Calculated properties

LuNi, (010) film, thickness ≈ 8 Å, Sc substituted for the outermost Lu
functional: PBEsol+SOC
density of states within about 0.2 eV of the Fermi energy: 0.812 states/eV per atom

Al₃AsGaSb₃ (P3m1), neutral antimony vacancy defect (Vac_Sb) (site 3 of 3), supercell size: 32 atoms
functional: r2SCAN+D3(BJ)-ATM
calculated energy gap between occupied and unoccupied states: 0.000 eV

D022 NbPd3 (I4/mmm), Li substituting for Pd (site 1 of 2), 6.67% Li
functional: DFT-r2SCAN
cell length a: 3.917 Å
lattice parameter c: 7.914 Å
mean dopant-site bond length (CN = 12): 2.757 Å
per-atom volume change ΔV/V0: -0.560 %

SnGeS3 (P21/c), sheet, 2 layers
functional: HSE06@PBE
EA: 3.5 eV

Al₂Ir₂MnNiTi₂ (P4̄m2), substitutional platinum on the iridium site (Pt_Ir) (site 1 of 2), substitution level 1/8
functional: PET-OMat-S (machine-learned potential)
substitution energy: 0.1 eV

Zr2TiZn3 (P4/mmm), (101) surface, 6.1 Å film
functional: HISS
calculated electronic band gap: 0.0 eV

In6PSb5 (C2/m), (110) surface, 7.9 Å film
functional: DFT-r2SCAN
mean nearest-neighbor separation: 2.785 Å
z_max − z_min of the slab's atomic positions: 8.333 Å
smallest interatomic separation: 2.589 Å

Cu₂Se₄Si (I4̄2m), substitutional sulfur on the selenium site (S_Se), substitution level 1/20
functional: DFT-PBEsol
density of states within about 0.4 eV of the Fermi energy: 0.636 states/eV per atom

MgCuPI (Pmm2), neutral P-on-Cu antisite, 32-atom cell
functional: DFT (LDA)
density of states within about 0.4 eV of the Fermi energy: 0.396 states/eV per atom

CuSr₂(101) surface (I4/mmm), film 11.0 angstroms in thickness
functional: DFT-HSE06
E_vac − EF: 2.6 eV

BiPt₂Te₃ (P3̄m1), neutral platinum-on-tellurium antisite (Pt_Te), 36-atom supercell, elemental reference states
functional: SevenNet-l3i5 (machine-learned potential)
E_f: 1.2 eV

IrSi₂Y₂ (C2/m), substitutional rhodium on the iridium site (Rh_Ir), substitution level 1/6
functional: DFT-PBEsol
substitution energy: -0.1 eV